Simulation summary

* VSe2, ultrathin sheet: DFT-PBEsol softest optical mode frequency at q = 0 (negative if unstable) 122.4 cm-1
* AgAlS2 [P3m1], +1% uniaxial strain along [1-100]: DFT-PBEsol softest optical mode frequency at q = 0 (negative if unstable) 45.54 cm-1, mean electronic dielectric constant ε_∞ 8.059, long-wavelength refractive index n_∞ averaged over polarisation directions 2.839; vs expt.: unstrained AgAlS2 (chalcopyrite, I-42d): refractive index 2.3
* hexagonal diamond Si [P63/mmc], +0.8% uniaxial strain along [0001]: DFT-PBEsol softest optical mode frequency at q = 0 (negative if unstable) 97.83 cm-1
* Li2IrGa [F-43m]: DFT-r2SCAN softest optical mode frequency at q = 0 (negative if unstable) 168.8 cm-1
* AgLiCl2 [R-3m], +1% uniaxial strain along [0001]: MACE-MPA-0+D3(BJ) (machine-learned potential) softest optical mode frequency at q = 0 (negative if unstable) 69.53 cm-1
* Mg2Cd4ZnSe7 [R3m]: PET-OMAD-S (machine-learned potential) softest optical mode frequency at q = 0 (negative if unstable) 18.67 cm-1
* Sr3HfTiO7 [I4mm]: SevenNet-l3i5+D3(BJ) (machine-learned potential) softest optical mode frequency at q = 0 (negative if unstable) -152.2 cm-1
* w-BN [P63mc]: DFT-PBE softest optical mode frequency at q = 0 (negative if unstable) 474.9 cm-1
* CdGaAlSe4 [I-4], lattice parameters set to ZnGaAlSe4 values: DFT-PBEsol softest optical mode frequency at q = 0 (negative if unstable) 62.74 cm-1, mean electronic dielectric constant ε_∞ 7.516, long-wavelength refractive index n_∞ averaged over polarisation directions 2.741, linear birefringence (e-ray index minus o-ray index) 0.009
* RuSi [P213], lattice parameters set to CoSi values: DFT-PBEsol softest optical mode frequency at q = 0 (negative if unstable) 210.4 cm-1
* ordered Al0.5Ga0.5 [P4/mmm], under an applied pressure of 2 GPa: DFT (LDA) softest optical mode frequency at q = 0 (negative if unstable) 119.5 cm-1
* tetragonal PbTiO3 [P4mm], -1.6% biaxial strain in the (001) plane: PET-MAD-S 1.6 (machine-learned potential) softest optical mode frequency at q = 0 (negative if unstable) 100.5 cm-1
* ordered Zr0.5Ti0.5Ge [Pmmn]: PET-OMat-S (machine-learned potential) softest optical mode frequency at q = 0 (negative if unstable) -26.30 cm-1
* Ba2NbPbO6 [Amm2]: MACE-MPA-0 (machine-learned potential) softest optical mode frequency at q = 0 (negative if unstable) 37.42 cm-1
* RuSi2 [Fm-3m], on the lattice of NiSi2: DFT-r2SCAN softest optical mode frequency at q = 0 (negative if unstable) 359.2 cm-1
* Sn2NF4Br [Pmmm]: PET-MAD-S 1.6 (machine-learned potential) softest optical mode frequency at q = 0 (negative if unstable) -305.0 cm-1